Computed values

tetragonal TiPt₆Ga [P4/mmm] | rev-vdW-DF2 | mean density of states in a window of roughly ±0.4 eV centred on EF: 0.486 states/eV per atom
tetragonal Co₃NiAl₄ [P4/mmm], neutral interstitial O, 32 atoms per supercell | PBEsol+U | mean density of states in a window of roughly ±0.4 eV centred on EF: 0.344 states/eV per atom | spin polarization near EF: -5.73 % | net μ_spin per cell: 9.087 Bohr magnetons | largest on-site spin moment: 1.263 Bohr magnetons